{"compound": "Sc2Sb2S3Se3", "space_group": "R3m, rhombohedral", "system": "substitutional Cl impurity at the S site (ClS) (site 1 of 3), 1/12 substitution", "method": "r2SCAN+D3(BJ)", "lattice constant a [Å]": 3.864, "lattice constant c [Å]": 55.84, "mean distance from the doped site to its 3 nearest neighbours [Å]": 2.655, "change in volume per atom [%]": 0.106}
{"compound": "Ca2IrAgC", "space_group": "P4/mmm, tetragonal", "system": "substitutional Pb impurity at the Ag site (PbAg), 1/6 substitution", "method": "DFT (r2SCAN)", "lattice constant a [Å]": 5.142, "lattice constant c [Å]": 3.832, "mean distance from the doped site to its 8 nearest neighbours [Å]": 3.256, "change in volume per atom [%]": 0.435}
{"compound": "delafossite CuAlO2", "space_group": "R-3m", "system": "Ru substituting for Al, 1 in 7", "method": "hybrid DFT (HSE06)", "lattice constant a [Å]": 2.894, "lattice constant c [Å]": 16.93, "mean distance from the doped site to its 6 nearest neighbours [Å]": 2.040, "change in volume per atom [%]": 2.775}
{"compound": "Cd3Zn5S6Te2", "space_group": "P3m1, trigonal", "system": "substitutional P impurity at the S site (PS) (site 2 of 6), 1/18 substitution", "method": "DFT (r2SCAN)", "lattice constant a [Å]": 4.051, "lattice constant c [Å]": 26.86, "mean distance from the doped site to its 4 nearest neighbours [Å]": 2.465, "change in volume per atom [%]": -0.181}
{"compound": "La2Pd4InAl3", "space_group": "C222, orthorhombic", "system": "substitutional Cd impurity at the Al site (CdAl) (5-fold site), 1/9 substitution", "method": "DFT (r2SCAN)", "lattice constant a [Å]": 6.403, "lattice constant b [Å]": 6.440, "lattice constant c [Å]": 10.07, "mean distance from the doped site to its 5 nearest neighbours [Å]": 2.727, "change in volume per atom [%]": 1.355}
{"compound": "OsAlO4", "space_group": "P21/c", "method": "DFT (r2SCAN)", "lattice constant a [Å]": 5.331, "lattice constant b [Å]": 4.489, "lattice constant c [Å]": 5.379, "density [g/cm³]": 7.875, "mean distance to the nearest neighbour [Å]": 1.902, "β of the conventional cell [°]": 112.9}
{"compound": "Ir3Si7", "space_group": "Im-3m", "method": "DFT (r2SCAN)", "lattice constant a [Å]": 8.390}
{"compound": "TaP2", "space_group": "P-1, triclinic", "method": "DFT (r2SCAN)", "lattice constant a [Å]": 3.294, "lattice constant b [Å]": 4.726, "lattice constant c [Å]": 6.800, "density [g/cm³]": 8.434, "mean distance to the nearest neighbour [Å]": 2.453, "mean distance from Ta to its 11 nearest neighbours [Å]": 2.757, "experiment": "TaP2 (NbAs2 type, C2/m): density 8.41 g/cm³"}
{"compound": "V2Bi", "space_group": "I4/mmm, tetragonal", "method": "DFT (r2SCAN)", "lattice constant a [Å]": 4.172, "lattice constant c [Å]": 12.82, "density [g/cm³]": 9.255, "mean distance to the nearest neighbour [Å]": 2.637, "mean distance from V to its 4 nearest neighbours [Å]": 2.518}
{"compound": "LaSe2", "space_group": "P21/c, monoclinic", "system": "substitutional S impurity at the Se site (SSe) (next to 1 Se), 1/16 substitution", "method": "DFT (r2SCAN)", "lattice constant a [Å]": 8.601, "lattice constant b [Å]": 4.284, "lattice constant c [Å]": 8.543, "mean distance from the doped site to its nearest neighbour [Å]": 2.316, "change in volume per atom [%]": -0.607}
{"compound": "HfNb2WN4", "space_group": "P-6m2, hexagonal", "method": "DFT (r2SCAN)", "lattice constant a [Å]": 2.975, "lattice constant c [Å]": 11.20, "density [g/cm³]": 11.69, "mean distance to the nearest neighbour [Å]": 2.183, "shortest distance between two atoms [Å]": 2.169}
{"compound": "γ-Ti3O5", "space_group": "C2/c", "system": "Si substituting for Ti (site 1 of 2), 1 in 12", "method": "DFT (r2SCAN)", "lattice constant a [Å]": 10.07, "lattice constant b [Å]": 4.968, "lattice constant c [Å]": 7.145, "mean distance from the doped site to its 6 nearest neighbours [Å]": 1.810, "change in volume per atom [%]": -2.361}
{"compound": "Ta3TiC3Si", "space_group": "Cm, monoclinic", "method": "DFT (PBEsol)", "lattice constant a [Å]": 9.959, "lattice constant b [Å]": 3.047, "lattice constant c [Å]": 6.954}
{"compound": "Ga3Al3N4P2", "space_group": "P3m1, trigonal", "system": "substitutional C impurity at the N site (CN) (site 3 of 4), 1/12 substitution", "method": "DFT (r2SCAN)", "lattice constant a [Å]": 3.335, "lattice constant c [Å]": 16.86, "mean distance from the doped site to its 4 nearest neighbours [Å]": 1.981, "change in volume per atom [%]": -0.168}
{"compound": "In2PbBr6", "space_group": "R3, rhombohedral", "system": "substitutional Zn impurity at the In site (ZnIn) (site 1 of 2), 1/8 substitution", "method": "DFT (r2SCAN)", "lattice constant a [Å]": 7.449, "lattice constant c [Å]": 18.78, "mean distance from the doped site to its 6 nearest neighbours [Å]": 2.641, "change in volume per atom [%]": -2.099}
{"compound": "Cu2Al2Se3Te", "space_group": "C2", "system": "Ag substituting for Cu, 25% Ag", "method": "hybrid DFT (HSE06)", "lattice constant a [Å]": 12.64, "lattice constant b [Å]": 5.811, "lattice constant c [Å]": 5.848, "mean distance from the doped site to its 4 nearest neighbours [Å]": 2.654, "change in volume per atom [%]": 3.072}
{"compound": "Sc2Ga3AlN6", "space_group": "C2/m, monoclinic", "method": "DFT (r2SCAN)", "lattice constant a [Å]": 10.04, "lattice constant b [Å]": 3.053, "lattice constant c [Å]": 8.539}
{"compound": "Zr4BN2", "space_group": "P21/m, monoclinic", "system": "substitutional As impurity at the N site (AsN), 1/8 substitution", "method": "DFT (r2SCAN)", "lattice constant a [Å]": 3.372, "lattice constant b [Å]": 11.40, "lattice constant c [Å]": 5.686, "mean distance from the doped site to its 6 nearest neighbours [Å]": 2.541, "change in volume per atom [%]": 4.656}
{"compound": "MgMo2Si2", "space_group": "P4/mbm, tetragonal", "method": "DFT (r2SCAN)", "lattice constant a [Å]": 6.606, "lattice constant c [Å]": 3.323, "density [g/cm³]": 6.238, "mean distance to the nearest neighbour [Å]": 2.493, "shortest distance between two atoms [Å]": 2.400}
{"compound": "Ga7AlAs8", "space_group": "Cmm2, orthorhombic", "system": "substitutional Si impurity at the As site (SiAs) (site 1 of 4), 1/16 substitution", "method": "DFT (r2SCAN)", "lattice constant a [Å]": 7.981, "lattice constant b [Å]": 16.04, "lattice constant c [Å]": 5.676, "mean distance from the doped site to its 4 nearest neighbours [Å]": 2.387, "change in volume per atom [%]": -0.221}
{"compound": "ilmenite-type ZnSiO3", "space_group": "R-3", "system": "Sb substituting for Si, 1 in 8", "method": "hybrid DFT (HSE06)", "lattice constant a [Å]": 4.840, "lattice constant c [Å]": 13.86, "mean distance from the doped site to its 6 nearest neighbours [Å]": 2.073, "change in volume per atom [%]": 4.460}
{"compound": "Ge11Si5", "space_group": "R3m, rhombohedral", "method": "DFT (r2SCAN)", "lattice constant a [Å]": 3.955, "lattice constant c [Å]": 77.43}
{"compound": "BaB2GeO6", "space_group": "R-3, rhombohedral", "system": "substitutional Al impurity at the B site (AlB), 12.5% Al substitution", "method": "hybrid DFT (HSE06)", "lattice constant a [Å]": 4.843, "lattice constant c [Å]": 17.67, "mean distance from the doped site to its 3 nearest neighbours [Å]": 1.754, "change in volume per atom [%]": 2.038}
{"compound": "VS2", "space_group": "P63mc, hexagonal", "system": "substitutional Bi impurity at the vanadium site (Bi_V), 1/8 substitution", "method": "r2SCAN+rVV10", "lattice constant a [Å]": 3.378, "lattice constant c [Å]": 11.53, "mean distance from the doped site to its 6 nearest neighbours [Å]": 2.591, "change in volume per atom [%]": 10.05}